Calculated properties

| crystal | symmetry | system | theory | result |
|---|---|---|---|---|
| SrScPt | P4/nmm | - | r²SCAN | E_form -0.9 eV atom⁻¹ |
| Ge1 Si7 Ti8 | P-1, triclinic | (-111) surface plane | r²SCAN | surface energy per unit area 1.5 J m-2 |